DFT results

rock-salt HfN (Fm-3m), Gd substituting for Hf, 1 in 16 by DFT-PBEsol -> density of states within about 0.4 eV of the Fermi level 0.296 states/eV per atom, spin polarisation near the Fermi level -2.69 %, net spin moment of the cell 6.683 μB, largest spin moment on one atom 6.671 μB
K4CdBr6 (No. 167), Cu_i^{×}, 44-atom host supercell, chemical potentials taken from the elemental phases by MACE-MPA-0 (machine-learned potential) -> formation energy 1.48 eV
WMo2SnS8 (No. 187), Br_S (site 1 of 4), 1/24 substitution by MACE-MPA-0 (machine-learned potential) (remark: doubtful: it includes the strain energy of another functional's geometry) -> substitution energy 0.90 eV
Cs2CrF6 (110) (No. 225), d_slab = 6.3 Å by HLE16 -> largest spin moment on one atom 2.355 μB
In6As5P (No. 157) by DFT (LDA) (remark: doubtful: it includes the strain energy of another functional's geometry) -> formation energy -0.22 eV/atom
Sr2Ag4Te3S (No. 38) by DFT-r2SCAN -> mean electron effective mass 0.15 m_e
AlB2-type HfB2 (P6/mmm), Mo substituting for Hf, 1 in 8 by HISS -> density of states within about 0.4 eV of the Fermi level 0.118 states/eV per atom
RbLiPbCl6 (11-20) (No. 149), d_slab = 13.2 Å by HSEsol -> calculated band gap 1.43 eV